DFT results

Q: What does DFT-PBEsol give for Ga4 Pt6 Sr1 in P6̄m2?
A: The density of electronic states g(E) within roughly 0.4 eV on either side of the Fermi level is 0.362 states/eV per atom.